{"formula": "ScTiCo2", "sg": "Cmmm", "xc": "DFT (r2SCAN)", "remark": "doubtful", "spin polarisation near the Fermi level [%]": 58.31, "largest spin moment on one atom [μB]": 1.243}
{"formula": "HfSi5C6", "sg": "R3", "case": "ε_biax = -3% in the (0001) plane", "xc": "DFT (r2SCAN)", "remark": "without LO-TO splitting", "top optical phonon [cm⁻¹]": 929}